Ge2CTe6 (C222) | LDA (remark: doubtful: it includes the strain energy of another functional's geometry) | E_f 0.6 eV atom⁻¹
Pb2SnTiO6 (Fm-3m), -2.25% biaxial strain in the (001) plane | PET-MAD-S 1.6 (machine-learned potential) | V/N 13 A^3/atom